Computed values

compound & space group & case & functional & result \\
\hline
HfMg$_3$Ni$_4$ & P4/mmm, tetragonal & neutral V$_{\mathrm{Mg}}$ defect (next to 1 Hf, 5 Mg and 8 Ni), 32-atom cell & r2SCAN & mean outward relaxation of the nearest neighbours around the defect -0.094 angstrom; largest displacement of a host atom 0.261 angstrom \\
8H-SZn & - & I$_{\mathrm{S}}$ defect (site 4 of 4), 3.12% I & r2SCAN & cell parameter a 3.826 angstrom; unit-cell parameter c 25.10 angstrom; average distance from the dopant site to its 4 nearest neighbors 2.861 angstrom; relative variation of the volume per atom 1.634 % \\